DFT results

According to rev-vdW-DF2//r²SCAN+rVV10, the reaction O-H* + Ge(OMe)4 → O-Ge(OMe)3* + MeOH (first ligand exchange) on hydroxylated α-Al2O3(0001), with 15.3 bridging OH per nm² (1.37 nm² cell) (remark: r2SCAN+rVV10 missed its lab check on barriers; a higher saddle may lie on the way; no saddle was found) has an overall E_a (max. rise from any state to a later state, incl. desorption) of 0.70 eV.
According to rev-vdW-DF2, the reaction Ir(EtCp)(chd)* → Ir(chd)* + (EtCp)* on Ir(111) precovered with 3.7 NH per nm² (1.61 nm² cell, chd: 1,3-cyclohexadiene) (remark: the layer has a lower arrangement that the search missed; the search may have missed a lower arrangement of the layer; DFT didn't follow the whole path; the saddle is mainly another motion than the bond's breaking) has a TS Ir···C distance (bond cleavage) of 2.13 Å, an imaginary frequency of the transition state (magnitude, rigid slab) of 48 1/cm, a net Bader charge of the adsorbate at the transition state of -0.05 e and a ΔE_ZPE‡ for the forward reaction of -0.20 eV.
At the r²SCAN-D4//ωB97X-D3(BJ) level, the gas-phase dissociative ionization e⁻ + AlH(NMe2)2 → AlH(NMe2) + NMe2⁺ (rearranged) + 2 e⁻ (remark: not checked against measurements) shows a thermochemical threshold E_th(0 K) of 9.57 eV.
At the LAK on r²SCAN geometries level, cubic ZnS (F-43m) with Cl at 6.25% of the S positions and a dopant density of 1.6 × 10²¹ /cm³ (periodic array of neutral dopants, at the undoped r2SCAN lattice, no spin-orbit coupling) (remark: not checked against measurements) shows a number of free electrons per dopant atom of 1.
At the GGA-PBEsol level, hexagonal ZnS (#186) (wurtzite structure, in shear on (0001) along [1-100], other stresses relaxed) shows a Cauchy shear stress at 1.4% shear strain of 0.40 GPa, a Cauchy shear stress at 3.5% shear strain of 1.00 GPa, a Cauchy shear stress at 7% shear strain of 1.96 GPa, a Cauchy shear stress at 10.5% shear strain of 2.86 GPa, a Cauchy shear stress at 14% shear strain of 3.67 GPa and a Cauchy shear stress at 17.5% shear strain of 4.36 GPa.
At the HSE06 ΔSCF on r²SCAN geometries level, the Ag–H complex (Ag_{Cd}–H_{i}) in cubic CdTe (charge 0, atom: Te with 1 Ag at 2.72 Å and 3 Cd at 2.81 to 2.82 Å, 2.7 Å from the defect) (remark: such values missed their lab check, which had only other elements) shows a Te 3d XPS chemical shift relative to the defect-free host of -0.17 eV.
According to rev-vdW-DF2, a single Mn adatom on monolayer WS2 under 1.5% of biaxial tension (remark: the same calculation in r2SCAN+rVV10 missed its lab check on barriers; a closer site of lower spin may have been missed; functionals disagree on its spin) has a hopping barrier along the easiest diffusion direction of 0.201 eV.
According to r²SCAN, a Zn atom (bonded to 4 O; 3.08 Å from the defect) at an O vacancy (charge +2; the missing O was bonded to 4 Zn; nearest metals Zn at 2.0 Å, Zn at 2.4 Å, Zn at 2.8 Å, Zn at 2.8 Å and Zn at 3.1 Å) in amorphous In-Zn mixed oxide with a molar In-to-Zn ratio of 1:2 (remark: not checked against measurements; a learned potential made the glass; includes a lasting rearrangement of the glass; without the cell's charged background, about 0.2 eV higher per unit of positive charge; with the core hole its sign may differ) has an initial-state contribution to the Zn 1s binding energy shift from the average over Zn atoms in the defect-free film of 0.22 eV and a Zn 1s binding energy shift without final-state effects, relative to the same atom in the absence of the defect of 0.15 eV.
At the GGA-PBEsol level, interstitial F at the coincidence interface of tetragonal MoSi2(110) with N-terminated WC-type TaN(0001) (one solute atom per 0.71 nm², matched at 4:9 surface cells, rotated by 0.1°, TaN strained by 2.8% and 2.5%) (remark: the same calculation in r2SCAN missed its lab check; an idealized interface, with no sites tried inside the TaN; the fracture surfaces are metastable) shows a change in Griffith work of interfacial separation per solute atom (Rice-Wang, negative if embrittling), solute on the MoSi2 fracture surface of -2.32 eV.
According to r²SCAN+rVV10, polar orthorhombic (Pca21) Hf0.5Zr0.5O2 with La on 6.25% of the cation sites and Ta on 6.25% of the cation sites ((001) film at +2% biaxial strain, one quasi-random Hf14Zr14La2Ta2O64 cell, uniform polarization reversal with oxygen crossing the cation planes, through Pbcm) has a mean anion travel with respect to the cation sublattice of 0.761 Å and an effective anion charge averaged over the switching path of -2.08 e.
At the HSE level, interstitial O near the interface of SiO2 on the polar faces of Al0.25Ga0.75N (0.5 Å into the amorphous SiO2 from interface 2, the N face, (000-1), of Al0.25Ga0.75N against SiO2, bonded to 2 Si at charge 0, bonded to 1 Ga + 1 Si at charge -2) (remark: one site in one model; the defect moves or rebonds away from this site; not converged with the cell's size; an unsure charge correction; its depth differs with its charge; this method missed its lab check; includes rebonding) shows a ΔQ = (Σ m_i ΔR_i²)^½ between charge states 0 and -2 of 20.1 amu^½ Å.
According to r²SCAN, a Zn atom (bonded to 3 O; to 4 O without the defect; 2.40 Å from the defect) at an O vacancy (charge 0; the missing O was bonded to 2 Ga and 1 Zn; nearest metals Ga at 1.5 Å, Ga at 1.6 Å, Zn at 2.4 Å, Ga at 3.3 Å and Zn at 3.5 Å) in a-InGaZnO (In:Ga:Zn = 1:3:6) (remark: such values missed their lab check; a learned potential made the glass) has a C_Q(⁶⁷Zn) of 54.6 MHz and an electric-field-gradient (EFG) asymmetry η of 0.44.
According to RPBE, Bi diffusion along the coincidence interface of Cu(111) with Ru(0001) (matched at 13:12 surface cells, rotated by 16.1°, Ru strained by -2.7% and -2.7%) (remark: the same calculation in r2SCAN missed its lab check; an idealized interface) has a diffusion activation energy along [-101], including any defect formation of 1.26 eV, a diffusion activation energy along [1-21], including any defect formation of 1.26 eV, a minimum activation energy over directions, referenced to bulk diffusion of 0.00 eV and a Q_gb − Q_v + E_seg (minimum over directions, E_seg < 0 for segregation) of -0.57 eV.
At the ωB97M-V/C-PCM//B3LYP-D4 level, Ge–Ge bond rupture on H₂O attack in aqueous medium (germanium represented by the cluster Ge(GeH3)(OH)2–GeH3) (6 further explicit waters, in pure water, direct path with no adduct) (remark: this method missed its lab check; the change with temperature is unreliable; ωB97M-V's barriers for Ge and SiGe are far above those from measured etch rates) shows a per-bond log10 TST rate (rate in s⁻¹) in water alone at T = 80 °C of -8.3 and a per-bond log10 TST rate (rate in s⁻¹) in water alone at T = 160 °C of -6.3.
At the r²SCAN-D4//rev-vdW-DF2 level, solid C6H12BNO3 (SMILES C1C[N+]23CCO[B-]2(O1)OCC3) (molecular crystal, space group Pca21, 4 formula units per primitive cell) (remark: the same calculation in rev-vdW-DF2 missed its lab check on differences between like compounds; the molecule's bonding changes as it leaves the crystal) shows an electronic energy change on sublimation (no vibrational terms) of 117.3 kJ/mol, a ΔH_sub(298 K) of 110.3 kJ/mol and a D4 term of the sublimation energy excluding zero-point and thermal effects of 45.9 kJ/mol.
According to r²SCAN+rVV10, Pca2_1 HfO2:Mg with 3.12% Mg on the cation sublattice and 1.56% compensating plus 3.12% uncompensated V_O on the O sublattice (stress-free, one quasi-random Hf31MgO61 cell, single domain, axis 1 the long one and 3 along the polarization as counted from fluorite) has a frozen-ion piezoelectric constant e33 of 0.57 C m⁻², an e33 (internal-strain contribution) of -2.06 C m⁻² and a C33 at fixed internal atomic coordinates of 436 GPa.
According to GGA-PBEsol, Co in place of Al at the Σ = 3 (112) symmetric tilt grain boundary (tilt axis [1-10]) in L1_2 Al3Sc (one solute atom per 1.64 nm²) (remark: not checked against measurements) has a segregation energy at the most stable site, relative to a substitutional site in bulk Al3Sc (negative = favorable segregation) of -0.36 eV.
According to PBE0-D3(BJ)//ωB97X-D3(BJ), the gas-phase ion-pair formation e⁻ + Mo(vtms)(CO)5 → Mo(vtms)(CO)4⁻ + CO⁺ + e⁻ (vtms: vinyltrimethylsilane) (remark: not checked against measurements) has a thermochemical threshold E_th(0 K) of 13.68 eV.
According to HSE, an Y atom occupying a La lattice site in A-type La2O3 (charge -1, spin 1/2, about Cs symmetry, nucleus: La with 7 O at 2.37 to 2.86 Å, with the most spin) (remark: hardly checked against measurements for such a metal; the defect's images may have set the spin's place; the orbital term is left out, and may be large; the isotropic part lacks core polarization) has an isotropic HFCC for lanthanum-139 of -9.14 MHz and an axial component T of the ¹³⁹La A-tensor (A∥ = a_iso + 2T) of 4.93 MHz.
According to ωB97M-V/SMD//B3LYP-D4, the aqueous cleavage of the Si-Cl bond of Si(SiH3)3-Cl (a cluster model of silicon after a halogen's etch) by acid hydrolysis with H3O⁺ (4 further explicit waters, etchant at 1 mol/L, associative path) (remark: this method missed its lab check; the change with temperature is unreliable; probably too high, as the hydronium must stay beside the bond) has a Gibbs free energy barrier at 80 °C (largest rise from the reactants or any preceding minimum) of 62.5 kJ/mol, a common logarithm of the transition-state theory (TST) rate per bond per second in 1 molar etchant at 80 °C of 3.6, a Gibbs free energy barrier at 160 °C (largest rise from the reactants or any preceding minimum) of 79.3 kJ/mol and a common logarithm of the transition-state theory (TST) rate per bond per second in 1 molar etchant at 160 °C of 3.4.
At the HISS + one-dimensional multiphonon theory with HSE06 coupling level, a Fe atom occupying an Y lattice site in bixbyite Y2O3 (on the Y site with 6 O neighbours at a mean 2.28 Å, net spin 5 μB at charge 0 and 4 μB at charge -1) (remark: such values missed their lab check badly, and real capture can be far faster) shows an electron trapping cross-section at 300 K, direct multiphonon mechanism, trap charge 0 before capture of 1.6e-19 cm².
According to r²SCAN, an O atom (bonded to 3 Ga; 2.91 Å from the defect) at an O vacancy holding one H (charge -1; as H on metal; the missing O was bonded to 3 Ga; nearest metals Ga at 1.9 Å, Ga at 1.9 Å, Ga at 2.0 Å, Ga at 2.6 Å and Ga at 3.2 Å) in amorphous Ga2O3 (remark: not checked against measurements; a learned potential made the glass; metals trap two of the electrons; without the cell's charged background, about 0.2 eV higher per unit of positive charge; with the core hole its sign may differ) has an initial-state contribution to the O 1s binding energy shift from the average over O atoms in the defect-free film of 0.56 eV and an O 1s binding energy shift without final-state effects, relative to the same atom in the absence of the defect of -0.09 eV.
At the HSE06 on r²SCAN geometries level, an H atom (of a hydroxyl; nearest O at 0.974 and 2.15 Å; its O has Ga at 1.94 Å (which has 4 O), Zn at 2.11 Å (4 O), Zn at 2.14 Å (4 O)) at interstitial H (charge +1; as a hydroxyl; nearest metals Ga at 2.4 Å, Zn at 2.5 Å, Zn at 2.6 Å, Ga at 2.8 Å and Ga at 3.1 Å) in amorphous Ga-Zn oxide (Ga:Zn = 2:1) (remark: such values missed their lab check, which had only other elements; a learned potential made the glass) shows a ²H quadrupolar coupling constant (C_Q) of 0.275 MHz and an electric-field-gradient (EFG) asymmetry η of 0.01.
At the r²SCAN level, one Cl atom captured by the Mo monovacancy in tetragonal MoSi2 (#139) (Cl next to 5 Si, including the vacancy's formation, Cl taken from Cl2 gas, removed Mo referred to the pure element) (remark: not checked against measurements; vacancy energies converge slowly with the cell's size in this crystal) shows a heat of solution without zero-point correction of 6.43 eV and a solution energy E_sol including zero-point energy of 6.47 eV.
According to optB88-vdW on rev-vdW-DF2 geometries, an ordered monolayer of the phosphonic acid C11H23O3P (R-PO(OH)2 → RPO3H* + ½ H2, R = undec-10-enyl) on bare Al(111) (remark: this kind of calculation missed its lab check) has a SAM packing density with the lowest energy per adsorbate (3.63 vs 4.15 vs 4.84) of 3.63 molecules/nm².
According to r²SCAN+rVV10 on r²SCAN geometries, one impact of a neutral 25 eV Ar atom on amorphous SiO2 with 4.1 Si-CH3 per nm² (incident along the normal, on a line that passes 0.98 Å from H 1.2 Å above the top and 1.54 Å from H 1.4 Å above the top, slab at 0 K, at the moment of the greatest force on the projectile) (remark: not checked against measurements; one trajectory, not a mean; a learned potential made the glass) has a potential energy referenced to the undisturbed surface and a distant projectile of 10.51 eV.
According to HSE06 ΔSCF on r²SCAN+rVV10 geometries, a C atom (in C4H10Ga; bonded to 3 H and C; one of 2 alike) of reacted GaEt3 (split into C4H10Ga (on O) and C2H5CuO (with CuO from the slab, with no bond to the surface)) on pristine Cu2O (111) facet (coverage 0.81 per nm²) (remark: not checked against measurements; another termination may be more stable; the surface is metastable, as it has a lower form; includes a rearrangement of the slab; other products may be lower) has a C 1s XPS chemical shift vs. C bonded to 3 H and one C in gaseous TEGa of -0.73 eV.
According to PW6B95-D3(BJ)//ωB97X-D3(BJ), the reactant complex of the gas-phase ligand exchange Co(tmeda)Cl2 + SiH2Cl2 → CoH(tmeda)Cl + SiHCl3 (quartet; tmeda: tetramethylethylenediamine) (remark: not checked against measurements) has a relative enthalpy ΔH at 298 K (isolated reactants taken as zero) of -26.4 kJ/mol.
According to r²SCAN+rVV10, the clean Co(0001) surface after uptake of 4.8 H atoms/nm² (0.63 nm² cell) (remark: from a provisional projection) has a mean H-Co ICOHP (added H bonded to 3 Co, in an hcp hollow) of -1.42 eV and a mean H-Co bond order ICOBI (added H bonded to 3 Co, in an hcp hollow) of 0.20.
At the ωB97X-D3(BJ) level, Rh(C2H4)2(acac) + SiH2Cl2 → RhH(SiHCl2)(C2H4)2(acac) (gas phase, oxidative addition) (acac: acetylacetonate) shows a ΔS‡ (298 K, 1 bar, singlet path, vs. separated reactants) of -178.5 J/(mol K) and a ZPVE term in the enthalpy barrier for the singlet channel with respect to infinitely separated reactants of 4.9 kJ/mol.
At the HSE level, Fe on Ge's site in rutile GeO2 (P42/mnm) (charge -1, spin 5/2, about D2h symmetry, nucleus: O with 3 Ge at 1.87 to 1.89 Å, 4.37 Å from the atom with the most spin, mean of 2 alike) shows a ¹⁷O isotropic hyperfine coupling constant of -1.55 MHz, a ¹⁷O anisotropic HFCC A_aniso (A∥ = A_iso + 2A_aniso) of -0.27 MHz, a ¹⁷O quadrupolar coupling constant C_Q of 7.72 MHz, an EFG asymmetry (V_xx − V_yy)/V_zz of 0.08, an integrated spin magnetization in the atom's Voronoi volume of 0.005 electrons and a s-orbital spin population in the atom's PAW sphere of 0.001 electrons.
According to HSE, interstitial O in amorphous In-Ga-Zn oxide (In:Ga:Zn = 2:1:2) (mean over 3 sites with 2 In + 1 Ga around the defect's anion, Fermi level at the conduction band minimum, against ½O2) (remark: a learned potential made the glass; not checked against measurements, and a related check on crystals missed) has a defect formation energy, q = -2 of -0.56 eV.